Calculated properties

| formula | space group | theory | formation energy [eV/atom] |
|---|---|---|---|
| BaAsF | Cmcm | r2SCAN+rVV10 | -2.63 |